First-principles data

dissociation of adsorbed SiH3SiH2 into adsorbed SiH3 and SiH2 on Si-terminated hexagonal MoSi2(10-11) | harmonic transition-state theory on optB88-vdW//rev-vdW-DF2 (remark: the same calculation in rev-vdW-DF2 missed its lab check on barriers; further bonds break past the saddle) | log10 k_b (s⁻¹ per site, unit coverages) at 300 °C 6.1
dissociative electron capture by gaseous SnCl3(NC4H8) to give SnCl2(NC4H8)⁻ and atomic chlorine, ligand: pyrrolidino | r²SCAN-D4//ωB97X-D3(BJ) (remark: not checked against measurements) | thermochemical onset at 0 K 0.20 eV